Calculated properties

tetragonal NbRh3In2 (P4/mmm); WC; average DOS within approximately ±0.4 eV of the Fermi level: 0.563 states/eV per atom